DFT results

We ran PBE on Ti at the Hf position in C15 HfW2 (#227) (1 in 8) and found that its lattice parameter a is 7.600 Å, its mean distance between the dopant and its 16 nearest neighbours is 3.176 Å and its volume change per atom is -0.676 %.